At the harmonic transition-state theory on r2SCAN+rVV10//rev-vdW-DF2 level, the reaction Al(CH3CH(CH2)CH3)3* + RuF5* → Al(CH3CH(CH2)CH3)3F* + RuF4* on Al/Ru-terminated RuAl(110) (remark: the same calculation in rev-vdW-DF2 missed its lab check on barriers; the energy of spin polarization is rev-vdW-DF2's; close to its periodic image, so may depend on the cell's size; the slab's lower magnetic state isn't used; further bonds break past the saddle) shows a log10 of the backward rate constant in s⁻¹ (300 °C, per site at unit coverages) of 3.0.